compound, space group, system, functional, remark, work function [eV]
(100) Pt₂Sn surface, "I4/mmm, tetragonal", 7.8 Å slab, HSE, -, 4.82
VPtSe₃Te, "Pm, monoclinic", "two-dimensional crystal, number of layers: 2", r2SCAN+D3(BJ), doubtful, 5.35
(001) Y₂CoAl₄Ge₂ surface, "I4/mmm, tetragonal", 9.7 Å slab, LDA, -, 3.00
CoCuAl, P21/m, "(100) surface, 15.4 Å film", PBEsol+SOC, -, 4.42